We ran DFT-HSE06 on ordered Sr2Al0.5Ga2.5 (space group Amm2) (remark: doubtful: the cell and its end members may not have kept one structure) and found that its energy of mixing from Sr2Ga3 and Sr2Al3 in the Cmcm structure is -5.428 meV/atom.
When ordered Sr2Al1.5Ga1.5 (space group Amm2) is calculated with DFT-HSE06 (remark: doubtful: the cell and its end members may not have kept one structure), the energy of mixing from Sr2Ga3 and Sr2Al3 in the Cmcm structure is -3.069 meV/atom.
We ran BLYP on ordered Sr2Al2.5Ga0.5 (space group Amm2) (remark: doubtful: it includes the strain energy of another functional's geometry) and found that its energy of mixing from Sr2Ga3 and Sr2Al3 in the Cmcm structure is -8.583 meV/atom.